Simulation summary

| Compound | Symmetry | System | Method | Remark | Result |
|---|---|---|---|---|---|
| orthorhombic gallium aluminum nitride Ga2AlN3 | Imm2 | - | Boltzmann equation in the hybrid HSE06 | - | share of the lattice thermal conductivity that is tunnelling between modes at 300 K by the Boltzmann equation in HSE06 0.08 %; ratio of the best direction's lattice thermal conductivity to the worst's at 300 K by the Boltzmann equation in HSE06 1.32; lattice thermal conductivity in its worst direction at 300 K by the Boltzmann equation in HSE06 115.28 W/(m K); mean width of the phonons, as a share of their frequency, at 300 K by the Boltzmann equation in HSE06 0.33 %; mean lattice thermal conductivity in HSE06 at 300 K 128.6 W/(m K) |
| triclinic thulium yttrium oxide Tm5Y11O24 | P1 | - | DFT (r2SCAN) | - | formation energy -3.9 eV/atom |
| monoclinic palladium selenide Pd7Se2 | P2_1/c | - | DFT-PBEsol | - | shear modulus 38 GPa; Young's modulus 107 GPa |
| Mn5Ga | Cmmm | - | DFT (r2SCAN) | - | largest atomic moment 3.82 μB; lead of parallel spins over the best other order -146 meV per magnetic atom |
| tetragonal Hf3Ru2 intermetallic | P4/mmm | - | DFT (r2SCAN) | - | density 13.70 g/cm³; energy above competing phases 24 meV/atom; cohesive energy 7.00 eV/atom; states at Fermi level 0.47 per eV per atom |
| tetragonal silver zinc indium telluride AgZn2InTe4 | I-42m | - | r2SCANh | without LO-TO splitting | highest zone-center phonon frequency 179 cm-1 |
| trigonal C2NV6 | P-31m | - | DFT (r2SCAN) | - | volume 11 Å³/atom |
| rhombohedral manganese iron tantalum oxide Mn2FeTaO6 | R3 | - | DFT (r2SCAN) | - | density 6.61 g/cm³; energy above competing phases 4 meV/atom; cohesive energy 5.93 eV/atom |
| orthorhombic Er11Ir4Tl9 intermetallic | Cmmm | (120)-oriented surface | DFT (r2SCAN) | - | work function 3.5 eV |
| Cu2MgGeTeSe3 | Cm | - | DFT (r2SCAN) | - | calculated band gap 0.4 eV |
| Ba5V3O13 | P63/m | - | DFT (r2SCAN) | - | largest atomic moment 0.91 μB; magnetisation 0.00 T; lead of parallel spins over the best other order -3 meV per magnetic atom |
| orthorhombic yttrium molybdenum boride YMoB4 | Pbam | - | DFT (r2SCAN) | - | lattice thermal conductivity in its best direction at 300 K by the Boltzmann equation in r2SCAN 48.84 W/(m K) |